Compound & Space group & Case & Theory & Remark & Result \\
\hline
indium gallium zinc oxide (ZnInGaO$_{4}$) & R3m & $\mathrm{P_{In}}$ defect, ordered model, q = +2, n$_{def}$ = 1×10²⁰ cm⁻³, without phonon-carrier scattering & r2SCAN + T-matrix and Boltzmann transport & this method missed its lab check on dopants that give free carriers; the defect's scattering is probably a little low; the real, disordered material conducts heat much less well & defect contribution to the mean phonon scattering rate at 0.5 THz 0.042 ns⁻¹; defect contribution to the mean phonon scattering rate at 1 THz 0.70 ns⁻¹; defect contribution to the mean phonon scattering rate at 1.5 THz 3.5 ns⁻¹; defect contribution to the mean phonon scattering rate at 2 THz 13 ns⁻¹ \\
alpha-gallium(III) oxide & R$\bar{3}$c & $\mathrm{Zn_{i}}$ defect, q = +2, defect density 1×10²⁰ cm⁻³, without phonon-carrier scattering & PBEsol (partly with r2SCAN force constants) + T-matrix and Boltzmann transport & the same calculation in r2SCAN missed its lab check on dopants that give free carriers; the defect's scattering is probably a little low & defect contribution to the mean phonon scattering rate at 1.5 THz 6.3 ns⁻¹; defect contribution to the mean phonon scattering rate at 2 THz 23 ns⁻¹; defect contribution to the mean phonon scattering rate at 3 THz 200 ns⁻¹; defect contribution to the mean phonon scattering rate at 4 THz 120 ns⁻¹; defect contribution to the mean phonon scattering rate at 6 THz 130 ns⁻¹; defect contribution to the mean phonon scattering rate at 8 THz 170 ns⁻¹ \\